Calculated properties

scalar-relativistic r2SCAN gives a free pair of neutral gallium and barium atoms (lowest electronic state found, positive when Ba carries the partial positive charge) a μ at 2.2 Å separation of 7.39 D, a μ at 2.4 Å separation of 3.01 D and a μ at 2.6 Å separation of 4.11 D.
scalar-relativistic r2SCAN predicts that an isolated pair of neutral S and Rh atoms (lowest electronic state found, positive if the Rh end is positive) has a μ at 0.6 Å separation of 1.89 D, a μ at 0.7 Å separation of 2.81 D, a μ at 0.8 Å separation of 3.91 D, a μ at 0.9 Å separation of -1.20 D, a μ at 1 Å separation of -0.54 D and a μ at 1.1 Å separation of 0.23 D.
ωB97M-V without VV10//ωB97X-D3(BJ) gives gaseous Htfac (name: trifluoroacetylacetone (enol)) a μ_tot of 3.39 D and a rotationally averaged electronic polarisability in the static limit of 11.1 Å^3.
ωB97M-V without VV10//ωB97X-D3(BJ) predicts that gaseous Te(NHMe)2 (name: bis(methylamido)tellurium) has a μ_tot of 1.82 D.
rev-vdW-DF2 predicts that gaseous W(C5Me5)(CF3)(CO)3 (CF3 has SMILES F[C-](F)F) (from the crystal with space group Pna21, 4 formula units per primitive cell) has a total dipole moment μ_tot of 7.75 D and an average length of the W–C bonds of 2.224 Å.
PBE0-D3(BJ) gives gaseous [In(OH)3]2 a molecular dipole of 0.03 D, a HOMO eigenvalue of -8.52 eV, a calculated HOMO-LUMO separation of 6.43 eV, a zero-point vibrational energy (ZPVE) of 210.9 kJ/mol, a standard absolute molar entropy, 298 K of 513 J/(mol K) and an ω of the strongest IR band (harmonic) of 3907 cm⁻¹.
ωB97M-V without VV10//ωB97X-D3(BJ) predicts that gaseous PMe2(OSiMe3) (name: dimethyl(trimethylsiloxy)phosphine) has a μ_tot of 0.27 D.
PBE0-D3(BJ) predicts that gaseous BMe2(OiPr) has a molecular dipole of 1.38 D, a HOMO eigenvalue of -7.98 eV, a calculated HOMO-LUMO separation of 7.76 eV, a zero-point vibrational energy (ZPVE) of 463.7 kJ/mol, a standard absolute molar entropy, 298 K of 402 J/(mol K) and an ω of the strongest IR band (harmonic) of 1390 cm⁻¹.
ωB97M-V without VV10//ωB97X-D3(BJ) predicts that gaseous GeCl4(NMe3) (name: tetrachloro(trimethylamine)germanium) has a μ_tot of 6.31 D.
scalar-relativistic r2SCAN gives a free pair of neutral nickel and rhodium atoms (lowest electronic state found, positive when Rh carries the partial positive charge) a μ at 0.7 Å separation of 0.73 D, a μ at 0.8 Å separation of 0.74 D, a μ at 0.9 Å separation of 0.72 D, a μ at 1 Å separation of 0.68 D, a μ at 1.1 Å separation of 0.57 D and a μ at 1.2 Å separation of 2.06 D.
ωB97M-V without VV10//ωB97X-D3(BJ) predicts that gaseous VCp2 (name: bis(cyclopentadienyl)vanadium) has a μ_tot of 0.00 D.
PBE0-D3(BJ) predicts that gaseous Fe(CO)4 (remark: a ground state's spin is unsure) has a molecular dipole of 1.11 D, a HOMO eigenvalue of -6.86 eV, a calculated HOMO-LUMO separation of 3.75 eV, a zero-point vibrational energy (ZPVE) of 85.5 kJ/mol, a standard absolute molar entropy, 298 K of 413 J/(mol K) and an ω of the strongest IR band (harmonic) of 2106 cm⁻¹.
PBE0-D3(BJ) predicts that gaseous [Ag(NEtMe)]2 has a molecular dipole of 0.00 D, a HOMO eigenvalue of -5.35 eV, a calculated HOMO-LUMO separation of 3.74 eV, a zero-point vibrational energy (ZPVE) of 574.5 kJ/mol, a standard absolute molar entropy, 298 K of 513 J/(mol K) and an ω of the strongest IR band (harmonic) of 2944 cm⁻¹.
scalar-relativistic r2SCAN gives an isolated pair of neutral Y and W atoms (lowest electronic state found, positive if the W end is positive) a μ at 0.8 Å separation of -0.08 D, a μ at 0.9 Å separation of -0.50 D, a μ at 1 Å separation of -0.31 D, a μ at 1.1 Å separation of -0.25 D, a μ at 1.2 Å separation of -0.27 D and a μ at 1.3 Å separation of -0.31 D.
scalar-relativistic r2SCAN predicts that an isolated pair of neutral Ba and Ta atoms (lowest electronic state found, positive if the Ta end is positive) has a μ at 2.6 Å separation of -7.19 D.
PBE0-D3(BJ) predicts that gaseous WEt6 has a molecular dipole of 1.08 D, a HOMO eigenvalue of -6.40 eV, a calculated HOMO-LUMO separation of 4.70 eV, a zero-point vibrational energy (ZPVE) of 1029.2 kJ/mol, a standard absolute molar entropy, 298 K of 592 J/(mol K) and an ω of the strongest IR band (harmonic) of 3033 cm⁻¹.
ωB97M-V without VV10//ωB97X-D3(BJ) gives gaseous ZnEt(SMe) (name: ethyl(methanethiolato)zinc) a μ_tot of 1.79 D.
scalar-relativistic r2SCAN gives a free pair of neutral technetium and hafnium atoms (lowest electronic state found, positive when Hf carries the partial positive charge) a μ at 1.4 Å separation of 0.25 D, a μ at 1.5 Å separation of -0.21 D, a μ at 1.6 Å separation of -0.43 D, a μ at 1.8 Å separation of -0.53 D and a μ at 2 Å separation of -0.10 D.
ωB97M-V without VV10//ωB97X-D3(BJ) predicts that gaseous Pd(O2CH) (name: (formato)palladium) has a μ_tot of 2.75 D.
ωB97X-D3(BJ) predicts that gaseous NiH(CH3O)(CO)3 has a μ_tot of 2.36 D.
ωB97M-V without VV10//ωB97X-D3(BJ) gives gaseous Ir(PH3) (name: (phosphine)iridium) a μ_tot of 0.47 D.
ωB97X-D3(BJ) gives gaseous Rh(C2H4)2(CH3O) a μ_tot of 2.03 D.
rev-vdW-DF2 predicts that gaseous CuC10H19N2, the monomer of Cu2(C10H19N2)2 (C10H19N2 has SMILES CC(C)(C)N=C1CCC(C)(C)[N-]1) (from the crystal with space group P21/c, 2 formula units per primitive cell) has a total dipole moment μ_tot of 0.45 D and a lowest normal-mode frequency (harmonic) of 43 cm⁻¹.
ωB97M-V without VV10//ωB97X-D3(BJ) gives gaseous SiCl2(OtBu) (name: (tert-butoxo)dichlorosilicon) a μ_tot of 3.02 D.